crystal; symmetry; case; theory; average volume per atom [Å³/atom]
monoclinic InSbV2O8; P2; -; DFT-PBEsol; 19.1
trigonal In3AgLa2; P3m1; at 1.5 gigapascals; SCAN; 26.8
tetragonal ZnTiSc2N; P4/mmm; -; DFT-PBEsol; 15.4
La2NiZnC; P4/mmm; -; DFT (LDA); 20.1
trigonal CaBa; P-3m1; -; PET-OMat-S (machine-learned potential); 51.8
Ca4BiSeSI; I-4m2; -; WC; 28.6
monoclinic Sn5Te; C2/m; -; DFT (r2SCAN); 27.6
rhombohedral As4Se3; R-3m; at 4.5 gigapascals; vdW-DF3-opt1; 20.8